tetragonal TlAg₂O₄ (I4₁/a) was studied in PBEsol, where its volume equals 12.6 Å^3/atom.